Computed values

dissociative electron attachment to gas-phase MnBr₂ yielding MnBr⁻ + Br by PBE0-D3(BJ)//ωB97X-D3(BJ) (remark: not checked against measurements) => 0 K thermochemical limit for the reaction 2.63 eV
dissociative ionization of gaseous BCl(AsH₃) by electron impact to give BCl + AsH₃⁺ + 2 e⁻ by PBE0-D3(BJ)//ωB97X-D3(BJ) (remark: not checked against measurements; the neutral has a lower form) => 0 K thermochemical limit for the reaction 9.79 eV
gas-phase DEA pathway of Ta(CF₃)Cl₄ with TaCl₄⁻ as the ionic fragment and CF₃ as the neutral fragment by ωB97M-V//ωB97X-D3(BJ) (remark: not checked against measurements; a ground state's spin is unsure) => 0 K thermochemical limit for the reaction 0.19 eV
gas-phase dissociative electron attachment e⁻ + NHiPr → NiPr⁻ + H, parent molecule: isopropylaminyl radical by ωB97M-V//ωB97X-D3(BJ) (remark: not checked against measurements) => 0 K thermochemical limit for the reaction 3.37 eV
gas-phase dissociative electron attachment e⁻ + LaCp2 → LaCp + Cp⁻ by ωB97M-V//ωB97X-D3(BJ) (remark: not checked against measurements; a ground state's spin is unsure; spin-contaminated) => 0 K thermochemical limit for the reaction 2.47 eV
gas-phase dissociative ionization e⁻ + PH2(OiPr) → PH2 + OiPr⁺ (rearranged) + 2 e⁻ by CCSD(T)//ωB97X-D3(BJ) (remark: not checked against measurements) => 0 K thermochemical limit for the reaction 9.10 eV
the gas-phase dissociative electron attachment e⁻ + SiFClBr → SiClBr + F⁻ by r2SCAN-D4//ωB97X-D3(BJ) (remark: not checked against measurements) => 0 K thermochemical limit for the reaction 1.60 eV
H⁻ production by DEA to gas-phase TaHCl₃ with TaCl₃ as the neutral fragment by r2SCAN-D4//ωB97X-D3(BJ) (remark: not checked against measurements; a ground state's spin is unsure) => 0 K thermochemical limit for the reaction 2.13 eV
dissociative ionization of gaseous La(SiH₃)Cl₂ by electron impact to give LaCl₂ + SiH₃⁺ + 2 e⁻ by ωB97M-V//ωB97X-D3(BJ) (remark: not checked against measurements) => 0 K thermochemical limit for the reaction 10.42 eV
gas-phase dissociative ionization e⁻ + NMe3 → NMe2⁺ + CH3 + 2 e⁻, parent molecule: trimethylamine by CCSD(T)//ωB97X-D3(BJ) (remark: a ground state's spin is unsure; the ion is taken intact, though it has a lower isomer) => 0 K thermochemical limit for the reaction 12.24 eV
gas-phase ion-pair formation e⁻ + BMe2I → BMeI⁺ + CH3⁻ + e⁻ by PBE0-D3(BJ)//ωB97X-D3(BJ) (remark: not checked against measurements) => 0 K thermochemical limit for the reaction 10.99 eV
the gas-phase dissociative electron attachment e⁻ + Fe(O2CH)2 → Fe(O2CH)⁻ + O2CH by ωB97M-V//ωB97X-D3(BJ) (remark: not checked against measurements) => 0 K thermochemical limit for the reaction 3.96 eV
gas-phase dissociative electron attachment e⁻ + InMe(tBu) → In(tBu)⁻ + CH3 by r2SCAN-D4//ωB97X-D3(BJ) (remark: not checked against measurements) => 0 K thermochemical limit for the reaction 0.69 eV
dissociative electron attachment to gas-phase MoBr₂(CO)₂ yielding MoBr(CO)₂⁻ + Br by r2SCAN-D4//ωB97X-D3(BJ) (remark: not checked against measurements) => 0 K thermochemical limit for the reaction 1.07 eV
gas-phase ion-pair formation e⁻ + SiHMe2 → SiMe2⁺ + H⁻ + e⁻ by ωB97M-V//ωB97X-D3(BJ) (remark: not checked against measurements) => 0 K thermochemical limit for the reaction 9.65 eV
gas-phase dissociative electron attachment e⁻ + SnMeF → SnF + CH3⁻ by CCSD(T)//ωB97X-D3(BJ) (remark: not checked against measurements) => 0 K thermochemical limit for the reaction 2.37 eV
gas-phase dissociative ionization e⁻ + B(tBu)Cl2 → B(tBu)Cl⁺ + Cl + 2 e⁻ by r2SCAN-D4//ωB97X-D3(BJ) (remark: not checked against measurements) => 0 K thermochemical limit for the reaction 11.57 eV
the gas-phase dissociative electron attachment e⁻ + SH(NMe2) → S(NMe2)⁻ + H by PBE0-D3(BJ)//ωB97X-D3(BJ) (remark: not checked against measurements) => 0 K thermochemical limit for the reaction 1.75 eV
the gas-phase dissociative ionization e⁻ + WOF4(AsH3) → WOF3(AsH3) + F⁺ + 2 e⁻ by PBE0-D3(BJ)//ωB97X-D3(BJ) (remark: not checked against measurements) => 0 K thermochemical limit for the reaction 22.45 eV
H⁻ production by DEA to gas-phase SeH(SH) with Se(SH) as the neutral fragment by ωB97M-V//ωB97X-D3(BJ) (remark: not checked against measurements) => 0 K thermochemical limit for the reaction 2.07 eV
dissociative ionization of gaseous WF₃(OH) by electron impact to give WF₃ + OH⁺ + 2 e⁻ by CCSD(T)//ωB97X-D3(BJ) (remark: not checked against measurements; a ground state's spin is unsure) => 0 K thermochemical limit for the reaction 17.52 eV
electron-impact ion-pair formation from gas-phase Si₂H₅ producing SiH₂⁻ and SiH₃⁺ by B2GP-PLYP-D3(BJ)//ωB97X-D3(BJ) (remark: not checked against measurements) => 0 K thermochemical limit for the reaction 9.45 eV
gas-phase dissociative electron attachment e⁻ + InMe(NHtBu) → In(NHtBu) + CH3⁻ by ωB97M-V//ωB97X-D3(BJ) (remark: not checked against measurements) => 0 K thermochemical limit for the reaction 0.77 eV
gas-phase dissociative ionization e⁻ + Ni(MeCp)(allyl) → Ni(MeCp) + allyl⁺ + 2 e⁻ by PBE0-D3(BJ)//ωB97X-D3(BJ) (remark: not checked against measurements) => 0 K thermochemical limit for the reaction 11.16 eV
gas-phase electron-impact dissociative ionization e + TaO(OH)₂ → Ta(OH)₂⁺ + O + 2e by r2SCAN-D4//ωB97X-D3(BJ) (remark: not checked against measurements; a ground state's spin is unsure) => 0 K thermochemical limit for the reaction 14.94 eV
electron-impact ion-pair formation from gas-phase Al(OH)₃ yielding Al(OH)₂⁺ and OH⁻ by CCSD(T)//ωB97X-D3(BJ) (remark: not checked against measurements; a structure keeps a stray imaginary mode) => 0 K thermochemical limit for the reaction 11.03 eV
gas-phase dissociative ionization e⁻ + MgCp → Mg + Cp⁺ + 2 e⁻ by PBE0-D3(BJ)//ωB97X-D3(BJ) (remark: not checked against measurements) => 0 K thermochemical limit for the reaction 10.24 eV
reaction SiCl(OSiH₃)(g) + e⁻ → Si(OSiH₃)⁺(g) + Cl⁻(g) + e⁻ by r2SCAN-D4//ωB97X-D3(BJ) (remark: not checked against measurements) => 0 K thermochemical limit for the reaction 7.49 eV
the gas-phase dissociative ionization e⁻ + Ru(CO)4(thf) → Ru(CO)4 + THF⁺ + 2 e⁻, thf: tetrahydrofuran by B2GP-PLYP-D3(BJ)//ωB97X-D3(BJ) (remark: not checked against measurements) => 0 K thermochemical limit for the reaction 10.03 eV
neutral loss of H₂O on electron ionization of gaseous TaCl₅(OH₂) (products: TaCl₅⁺ + H₂O + 2 e⁻) by PBE0-D3(BJ)//ωB97X-D3(BJ) (remark: not checked against measurements) => 0 K thermochemical limit for the reaction 10.80 eV
gas-phase dissociative ionization e⁻ + ZrCl3(SMe) → ZrCl2(SMe)⁺ + Cl + 2 e⁻ by CCSD(T)//ωB97X-D3(BJ) (remark: not checked against measurements) => 0 K thermochemical limit for the reaction 12.23 eV
gas-phase dissociative electron attachment e⁻ + Si(iPr)4 → Si(iPr)3⁻ + iPr by ωB97M-V//ωB97X-D3(BJ) (remark: not checked against measurements) => 0 K thermochemical limit for the reaction 2.43 eV